Within r2SCAN, In₃GaO₆ (#206) is found to have a density of 6.91 g/cm³, an energy above competing phases of 39 meV/atom and a cohesive energy of 4.58 eV/atom.